The (001) face of Mg3SSe2 (space group Immm) (11.4 Å film) was studied in HISS, where its ionization energy equals 5.89 eV.
A sheet of PdSnSe4 (space group C2/m) (1 layer) was studied in rVV10, where its ionization energy equals 5.74 eV.
The (100) face of scandium niobate (space group C2/m) (12.3 Å film) was studied in r2SCAN+D3(BJ), where its ionization energy equals 7.87 eV.
Within r2SCAN+D3(BJ)-ATM, a sheet of WMoS3Se (space group Cm) (3 layers) (remark: doubtful) is found to have an ionization energy of 5.82 eV.
Within r2SCAN, the (110) face of La2RhSn4 (space group Amm2) (6.5 Å film) is found to have an ionization energy of 3.77 eV.
The (100) face of ordered In0.8Ga0.2P0.4As0.6 (space group C2) (18.7 Å film) was studied in MS-PBEl, where its ionization energy equals 4.56 eV.
Within r2SCAN, the (100) face of Cs2VOF5 (space group I4mm) (9.3 Å film) is found to have an ionization energy of 7.92 eV.
A (11-20) thin film of Rb4BeP2 (about 9 Å thick (on the ordered crystal's own axes), with Sn for the outermost Be) was studied in vdW-DF3-opt1, where its ionization energy equals 2.86 eV.
Within mTASK, the (010) surface of SrYCuSe3 (space group P21/m) (8.1 Å film) is found to have an ionization energy of 4.56 eV.
The (010) surface of SrSn2Te3 (space group Immm) (9.6 Å film) was studied in PBEsol, where its ionization energy equals 4.16 eV.
The (11-20) face of ordered Ga0.5Al0.5P0.5As0.5 (space group P3m1) (5.9 Å film) was studied in HSE06, where its ionization energy equals 5.98 eV.
Within r2SCAN+rVV10, the (11-20) face of SrSnS3 (space group R-3) (10.2 Å film) is found to have an ionization energy of 6.05 eV.